Calculated properties

We ran DFT-PBE on Co2PBr [P-6m2] and found that its elastic constant C44 is 0.75 GPa.
When W2MoS9 [Cmmm] is calculated with DFT-PBEsol, the formation energy is -0.06 eV/atom.
When strontianite (SrCO3) [Pnma] is calculated with DFT-PBE, the formation energy is -2.32 eV/atom. Measurements on it find a formation enthalpy of -1218 kJ/mol, or -2.525 eV/atom (strontianite, 298 K).
When NiPtPdAu [Cm] is calculated with MACE-MPA-0 (machine-learned potential), the formation energy is 0.05 eV/atom.
We ran DFT (LDA) on a neutral vacancy on the N sublattice in Ti3CN2 [P-3m1] (24-atom supercell, referenced to the pure elements) (remark: doubtful: it includes the strain energy of another functional's geometry) and found that its formation energy is 3.53 eV.
When MnBi2S4 [R-3m] is calculated with WC, the largest spin moment on one atom is 4.353 μB.
We ran DFT-r2SCAN on a (1 1 0)-oriented surface of V5S4 [I4/m] (slab thickness = 12.5 Å) and found that its work function is 3.56 eV.
When the (100) surface of TaMoGe2Si2 [C2/m] (4.1 Å film) is calculated with DFT-PBEsol, the surface energy is 1.84 J/m2.
We ran revPBE on a (1 1 0)-oriented surface of VMn [Pm-3m] (slab thickness = 6.0 Å) (remark: doubtful: it includes the strain energy of another functional's geometry) and found that its surface energy is 3.00 J/m2.
We ran DFT-PBE on a (001) surface slab of ordered Mg0.5Zn0.5O (~11 Å thick, outermost Zn replaced by Cu) and found that its work function is 4.64 eV.
We ran DFT-r2SCAN on a (1 1 0)-oriented surface of NaCl-type BaSe (slab thickness = 4.7 Å) and found that its ionization potential is 4.45 eV. Experiment gives BaSe (cubic, Fm-3m) an ionisation energy of 4.7 eV (298 K, photoelectric threshold).
We ran r²SCAN+rVV10 on Sn substituting for Bi (3-fold site) in β-BiI [C2/m] (1 in 12) (remark: doubtful: it includes the strain energy of another functional's geometry) and found that its substitution energy is 0.84 eV.
We ran DFT-PBE on a (1 0 0)-oriented surface of Sc2InN3 [C2/m] (slab thickness = 20.4 Å) and found that its electron affinity is 3.12 eV.
We ran DFT (LDA) on Ta2NbGe6 [C222] (remark: doubtful: it includes the strain energy of another functional's geometry) and found that its energy of mixing from TaGe2 and NbGe2 in the P3212 structure is -1.092 meV/atom.
We ran DFT-PBEsol on PtNiAl2 [I4/mmm] and found that its elastic constant C33 is 183.6 GPa, its elastic constant C44 is 99.25 GPa, its Poisson's ratio (Hill average) is 0.376, its longitudinal speed of sound in a polycrystal is 5.002 km/s, its transverse speed of sound in a polycrystal is 2.232 km/s and its elastic Debye temperature is 317.4 K.
We ran DFT (LDA) on a neutral vacancy on the Mo sublattice in TaMoSe4 [Cm] (36 atoms/cell) and found that its density of states within about 0.4 eV of the Fermi level is 0.420 states/eV per atom.
When a (10-10)-oriented surface of wurtzite InP (slab thickness = 10.7 Å) is calculated with HSE06@PBE, the ionization potential is 5.49 eV. As measured, InP (F-43m) has an ionisation energy of 5.75 eV.
We ran revPBE+D3 on a freestanding sheet of BiSbI6 [R3] (3-layer slab) and found that its ionization potential is 5.78 eV.
When a (0001)-oriented surface of corundum-type Ga2O3 (slab thickness = 6.7 Å) is calculated with DFT-r2SCAN, the surface energy is 1.19 J/m2.
We ran DFT-PBE on a (0 1 0)-oriented surface of ordered Mg0.25Cd0.25Zn0.5Te [Cm] (slab thickness = 11.2 Å) and found that its computed smallest direct gap is 1.644 eV.
When ordered Zr0.25Ti0.75Ga0.25Al0.75 [Pm] is calculated with MACE-MPA-0 (machine-learned potential), the shear modulus (Hill average) is 64.72 GPa, the Young's modulus (Hill average) is 163.9 GPa, the highest zone-centre vibration of the computed cell is 301.2 cm⁻¹ and the energy of mixing from Ti4GaAl3 and Zr4GaAl3 in the Pmmm structure is 23.15 meV/atom.
When AlB2N3 [Cc] is calculated with DFT-r2SCAN, the computed smallest direct gap is 4.073 eV.
We ran PET-MAD-S 1.6 (machine-learned potential) on the (11-20) surface of Zn3SSe2 [P3m1] (4.0 Å film) and found that its surface energy is 0.38 J/m2.
We ran DFT-PBEsol on a (1 1 0)-oriented surface of ordered Sc0.6Al0.4N [C2/m] (slab thickness = 11.6 Å) and found that its surface energy is 2.82 J/m2.